{"formula": "zinc-blende AlP", "sg": "F-43m", "case": "Sr on Al's site", "xc": "HSE06 hybrid DFT", "minimum Sr–P interatomic distance in charge state +1 [angstrom]": 2.82, "strontium displacement from the lattice site in the +1 charge state [angstrom]": 1.05, "minimum Sr–P interatomic distance in charge state 0 [angstrom]": 2.73, "strontium displacement from the lattice site in the 0 charge state [angstrom]": 0.79}